First-principles data

Formula & System & Theory & Remark & Change in the energy barrier on including zero-point energy [eV] & Preexponential factor A at 300 °C [s⁻¹] \\
\hline
outward migration of nitrogen at the Si/Ti-terminated (0001) surface of Ti5Si3 & the most weakly bound atom of an adsorbed layer of 10.4 N atoms/nm² (5 per cell), with the others left on the surface, from its most stable site up to 2.15 Å deep to that on the surface & rev-vdW-DF2 & not checked against measurements; metastable, as a structure with one of the layer's atoms under the surface lies lower; the highest saddle may be that of a move along the surface; rough, as the saddle is mainly a motion of other atoms & -0.01 & 7.1e+12 \\